Computed values

- Si–Si bond rupture in aqueous medium with F⁻ as the etching species (silicon represented by the cluster SiH2(SiH3)–SiH3), 3 added explicit waters, c(etchant) = 1 mol/L, along the associative path: PBE0-D3(BJ)/SMD//B3LYP-D4 (remark: this method missed its lab check; rough, as its top isn't a saddle) ΔG‡ at 25 °C (maximum rise in G from the reactants or any prior minimum) 107.7 kJ/mol, decadic logarithm of the Eyring–Polanyi rate per bond in s⁻¹ at 25 °C with etchant at 1 mol dm⁻³ -6.1
- H-terminated Si(100)-(2×1) (one H per dimer atom), surface Si atom (bonded to H and 2 Si, and to Cl of the adsorbate; level with the adsorbate-free surface's top heavy atom) beside reacted GaCl3 (inserted into a surface Si-Si bond), 0.85 nm⁻² coverage: PBEsol ΔSCF on r2SCAN+rVV10 geometries (remark: its lab check passed, but had no case like this; other products may be lower) BE(Si 2p3/2) relative to E_vac of the surface prior to adsorption (single-line experimental calibration) 105.17 eV, Si 2p3/2 chemical shift referenced to the substrate's own Si 2p3/2 line 1.18 eV
- B4C (Cm, #8), interstitial H: r2SCAN with HSE06 band edges (remark: a lower state may be missing; the host's gap may be too narrow) (+/-) charge transition level above the VBM 2.34 eV, (+/-) charge transition level below the CBM 1.46 eV
- F on O's site in amorphous InGaZnO4 (cooled at 3 K/ps), at an O site originally bonded to Zn at 1.99 Å, In at 2.03 Å, In at 2.05 Å: hybrid DFT (HSE06) (remark: a learned potential made the glass; not checked against measurements; one site in one model; the ion has left its site, so it's more like an interstitial near a neutral vacancy) (+/-) charge transition level below the CBM -0.62 eV
- β-Si3N4 (0001) facet functionalized with OH at 6.0/nm² and NH at 6.0/nm², surface O atom (bonded to Si, and to Hf of the adsorbate; accepting an H bond from N; level with the adsorbate-free surface's top heavy atom) beside intact adsorbed HfCl4, 0.67 nm⁻² coverage: r2SCAN+rVV10 (remark: the surface is metastable, as it has a lower form; a bond of the surface opens) oxygen–silicon bond length 1.63 Å, O–Hf bond length to the adsorbate 1.96 Å, acceptor···H separation in the H bond accepted from N–H 1.87 Å
- amorphous phase of In-Ga-Zn-O with 2:1:1 cation stoichiometry, O atom (bonded to 3 In and 1 Zn at 1.97 to 2.26 Å), quenched, defect-free, sample ID 3: r2SCAN with semicore states (remark: such values missed their lab check; a learned potential made the glass) ¹⁷O C_Q 1.93 MHz
- AlN (wurtzite), B content 25% of all cation sites, adjacent basal planes filled in turn by B, Al36B12N48 periodic cell, no epitaxial constraint, relaxed lattice, free of domain walls: DFT-LDA (remark: not checked against measurements) C11 345 GPa, C12 118 GPa, C13 121 GPa, C33 406 GPa, C44 107 GPa
- aqueous reaction H2O + H10OSi5 (SMILES O[SiH]1[SiH2][SiH2][SiH2][SiH2]1) → SiH(OH)2(SiH2SiH2SiH2SiH3), 1 mol dm⁻³ in pure water, undissociated forms, no explicit solvent: LC-ωPBE-D3(BJ)/SMD//B3LYP-D4 (remark: checked against only a few measurements) Gibbs free energy of reaction at 25 °C -79.1 kJ/mol
- gaseous NiOCl, name: chlorooxonickel: binary-encounter-Bethe (BEB) theory on Hartree-Fock orbitals with an ωB97M-V threshold (remark: not checked against measurements; its ionization threshold is unsure; Hartree-Fock's electronic state may differ from DFT's) total cross section for ionization by electron impact at 12 eV 0.118 Å², total cross section for ionization by electron impact at 15 eV 0.867 Å², total cross section for ionization by electron impact at 20 eV 2.39 Å², total cross section for ionization by electron impact at 30 eV 4.53 Å², total cross section for ionization by electron impact at 50 eV 6.48 Å², total cross section for ionization by electron impact at 70 eV 7.04 Å²
- substitutional defect Sc_W in an unsupported 2H-WS2 sheet one monolayer thick: r2SCAN+rVV10 (remark: a further charge may be stable) equilibrium charge state at midgap -1 e
- Ni(CH3CH(CH3)NCHCHNC(CH3)CH3) on the Ni(111) surface: rev-vdW-DF2 shortest Ni_ads–Ni_surf distance 2.26 Å, nearest-neighbour C_ads–Ni_surf distance 2.04 Å, nearest-neighbour N_ads–Ni_surf distance 1.92 Å, r_max(C–C), adsorbate-internal bonds 1.53 Å, max. Ni-N bond length (adsorbate) 1.98 Å, max. C-N bond length (adsorbate) 1.49 Å
- insertion channel of the gas-phase SiH2 + SiCl4 reaction leading to SiH2ClSiCl3: PW6B95-D3(BJ)//ωB97X-D3(BJ) (remark: the same calculation in ωB97M-V missed its lab check on activation energies) enthalpy of the singlet transition state relative to the separated reactants at 298 K -19.7 kJ/mol
- Cl-terminated Si(001)-(2×1), reaction PH3(g) + Cl* → PH2* + HCl(g) (exchange with a surface group; the two bonds swap partners) at a surface Ge atom next to Si, cell cross-section 2.36 nm² parallel to the surface: HSE06-D3(BJ)//r2SCAN+rVV10 (remark: not checked against measurements; includes a rearrangement after desorption) product desorption energy -0.25 eV
- amorphous phase of In-Ga-Zn-O with 2:1:3 cation stoichiometry, O atom (bonded to 2 In and 1 Ga at 1.82 to 2.17 Å), quenched, defect-free, sample ID 2: LAK on r2SCAN geometries (remark: such values missed their lab check; a learned potential made the glass) ¹⁷O C_Q 4.34 MHz
- polar orthorhombic HfO2 whose cation sites are 3.12% La and 3.12% Sc, with 1.56% of the O sites vacant to compensate, σ = 0, one Hf30LaScO63 SQS supercell, coherent polarization reversal with polar/spacer layer exchange: DFT (r2SCAN) (remark: not checked against measurements; another path to the same state is lower) energy barrier for polarization reversal 66.4 meV per formula unit
- bare W(110) surface relative to amorphous Al2O3 with 7.2 OH nm⁻², initial uptake of tetrakis(dimethylamido)hafnium after the inhibitor (dimethylamino)trimethylsilane (100 Pa; a layer with a one-molecule gap in each cell wherever it stays), p_precursor = 10 Pa: transition-state theory on optB88-vdW//r2SCAN+rVV10 (no better than guessing on published processes) (remark: r2SCAN+rVV10 missed its lab check on sticking probabilities; first steps on ideal surfaces, not a film's selectivity; one patch of a glass that a learned potential made; the slab has a lower form; this approach missed its lab check on selectivity; uptake on W(110) may be too high) log10 of the uptake selectivity for W(110) over Al2O3 (ratio of rates) at 150 °C 0.2
- RuSi (Pm-3m, #221), interstitial Cl, energetically preferred site, Cl with 2 Si and 4 Ru neighbors, HCl as the Cl source, H2 released: PBEsol on rescaled r2SCAN geometries (remark: not checked against measurements; the small cell strains the interstitial, raising its energy) energy of solution ΔE_sol (ZPE not included) 9.39 eV, solution energy E_sol with r²SCAN ZPE 9.40 eV
- Ti (P63/mmc, #194), randomly distributed O interstitials, defect-to-lattice-site ratio 6.2:100, frozen ions, orientationally averaged: LDA + Kubo-Greenwood on PBEsol geometries (remark: not checked against measurements; the extrapolation to zero broadening is over 20% unsure) ρ_res 63.1 μΩ-cm, residual electrical resistivity normalized by defect concentration 10 μΩ cm per % of sites
- O atom elimination from MoO2Br2 upon gas-phase electron capture to leave the MoOBr2⁻ anion: ωB97M-V//ωB97X-D3(BJ) (remark: not checked against measurements; unsure, as CCSD(T) disagrees) thermochemical threshold at 0 K 3.40 eV
- H/β-Ga2O3(010) (reconstructed, no other adsorbates, H coverage 20.4 nm⁻²), simulation cell with a 1.37 nm² cross-section parallel to the surface: r2SCAN+rVV10 (remark: a rebuilt layer, which a real surface needn't reach) valence band edge of the top half of the slab, referenced to the vacuum level -6.88 eV, vacuum-referenced CBM projected on the upper half of the slab -2.43 eV
- ion-pair process e⁻ + TaF5(OH2) → [TaF5]⁻ + [H2O]⁺ + e⁻ (gas phase): PBE0-D3(BJ)//ωB97X-D3(BJ) (remark: not checked against measurements) thermochemical threshold at 0 K 12.13 eV
- alpha-quartz SiO2 (P3221), Cr on Si's site, charge -1, spin 3/2, about C2 symmetry, nucleus: Cr with 4 O at 1.83 to 1.85 Å, part of the defect and with the most spin: hybrid DFT (HSE06) (remark: transition-metal guests' couplings missed their lab check; the orbital term is left out, and may be large) ⁵³Cr principal hyperfine coupling constant (smallest in magnitude) 23.2 MHz, middle ⁵³Cr hyperfine tensor eigenvalue (ordered by absolute value) 23.3 MHz, largest-magnitude principal HFCC A_ii(⁵³Cr) 36.4 MHz, core-electron part of the ⁵³Cr isotropic HFCC 51.7 MHz
- gas-phase reaction SiMe3(NMe2) + HF → SiMe3F + HNMe2: transition-state theory on ωB97M-V//PBE0-D3(BJ) (remark: not checked against measurements; the barrier from the reactants' complex may be much higher) log10 of the effective first-order rate constant in s⁻¹ for 100 Pa of coreactant at 200 °C 1.0, log10 of the effective first-order rate constant in s⁻¹ for 100 Pa of coreactant at 300 °C 1.2, log10 of the effective first-order rate constant in s⁻¹ for 100 Pa of coreactant at 400 °C 1.3
- clean (110) surface of tungsten, reaction MoOCl4 → MoOCl3* + Cl* at a full inhibitor layer of aniline (bound by aniline → C6H6N* + ½ H2; 2.0 per nm²), less one molecule per cell,, cell footprint 1.48 nm²: r2SCAN+rVV10 partial charge of the reacting Mo atom at the transition state from Bader analysis 1.11 e, partial charge of the reacting Cl atom at the transition state from Bader analysis -0.62 e